When an O atom (bonded to 1 Ga and 2 Zn; to 1 Ga and 3 Zn without the defect; 2.63 Å from the defect) at interstitial H (charge -1; as a hydroxyl; nearest metals Ga at 2.4 Å, Ga at 2.6 Å, Ga at 2.6 Å, Zn at 2.7 Å and Zn at 2.8 Å) in amorphous In-Ga-Zn oxide (In:Ga:Zn = 1:1:4) is calculated with LAK on r2SCAN geometries (remark: such values missed their lab check; a learned potential made the glass; it may ionize in a larger cell; metals trap two of the electrons, and in HSE06 such forms are almost never as stable as charge +1; includes a lasting rearrangement of the glass), the quadrupole coupling C_Q of ¹⁷O is 3.59 MHz.

When an O atom (neighbours Ga at 1.88 Å (which has 3 O), Ga at 1.92 Å (5 O), Ga at 1.93 Å (5 O); 2.91 Å from the defect) at an O vacancy with one H 2.8 Å away (charge -1; as H on metal; the missing O was bonded to 3 Ga; the metals nearest to the vacant site are Ga at 1.5 Å, Ga at 1.7 Å, Ga at 2.2 Å, Ga at 3.2 Å and Ga at 3.3 Å) in amorphous In-Ga oxide (In:Ga = 1:5) is calculated with HSE06 on r2SCAN geometries (remark: such values missed their lab check; a learned potential made the glass; metals trap two of the electrons, and in HSE06 such forms are almost never as stable as charge +1), the quadrupole coupling C_Q of ¹⁷O is 5.44 MHz and the field-gradient asymmetry η is 0.09.

We ran LAK on r2SCAN geometries on an O atom (bonded to 3 In and 1 Zn; 3.22 Å from the defect) at an O vacancy (charge +2; the missing O was bonded to 3 In; nearest metals In at 2.4 Å, In at 2.5 Å, Zn at 2.8 Å, In at 3.2 Å and In at 3.4 Å) in amorphous In-Zn-O with In:Zn = 2:1 (remark: such values missed their lab check; a learned potential made the glass) and found that its quadrupole coupling C_Q of ¹⁷O is -1.00 MHz.

When an O atom (bonded to 4 Zn; 2.50 Å from the defect) at interstitial H (charge -1; as H on metal; nearest metals Zn at 1.6 Å, Zn at 1.7 Å, Zn at 2.8 Å, Zn at 2.8 Å and Ga at 2.9 Å) in amorphous mixed oxide of indium, gallium and zinc in the atomic proportions 1:3:6 is calculated with r2SCAN (remark: such values missed their lab check; a learned potential made the glass; usually not the lowest form at this charge; includes a lasting rearrangement of the glass; the sign means little, as η is near 1), the quadrupole coupling C_Q of ¹⁷O is -1.85 MHz and the field-gradient asymmetry η is 0.94.

When an O atom (bonded to 1 Ga and 2 Zn; 3.05 Å from the defect) at interstitial H (charge -1; as a hydroxyl; nearest metals Zn at 2.4 Å, Zn at 2.5 Å, Ga at 2.6 Å, Zn at 2.7 Å and Ga at 2.9 Å) in amorphous Ga-Zn-O with Ga:Zn = 1:1 is calculated with LAK on r2SCAN geometries (remark: such values missed their lab check; a learned potential made the glass; metals trap two of the electrons), the quadrupole coupling C_Q of ¹⁷O is -4.40 MHz.

When an O atom (bonded to 3 In and 1 Zn; to 4 In and 1 Zn without the defect; 3.64 Å from the defect) at interstitial H (charge -1; as a hydroxyl; nearest metals Zn at 2.3 Å, Zn at 2.4 Å, In at 3.0 Å, Ga at 3.0 Å and In at 3.0 Å) in amorphous phase of InGaZnO4 (270 K/ps quench) is calculated with LAK on r2SCAN geometries (remark: such values missed their lab check; a learned potential made the glass; metals trap two of the electrons, and in HSE06 such forms are almost never as stable as charge +1), the quadrupole coupling C_Q of ¹⁷O is 3.90 MHz.

When an O atom (bonded to 3 In and 1 Ga at 2.03 to 2.40 Å) in amorphous In-Ga-O with In:Ga = 3:1 (defect-free, melt-quenched sample 5) is calculated with HSE06 on r2SCAN geometries (remark: such values missed their lab check; a learned potential made the glass), the quadrupole coupling C_Q of ¹⁷O is -3.16 MHz.

When an O atom (bonded to 4 Zn; 2.86 Å from the defect) at an O vacancy holding one H (charge +1; as H on metal; the missing O was bonded to 4 Zn; nearest metals Zn at 1.9 Å, Zn at 2.0 Å, Zn at 2.0 Å, Zn at 2.6 Å and In at 3.0 Å) in amorphous In-Zn-O with In:Zn = 1:5 is calculated with r2SCAN (remark: such values missed their lab check; a learned potential made the glass), the quadrupole coupling C_Q of ¹⁷O is 4.02 MHz and the field-gradient asymmetry η is 0.29.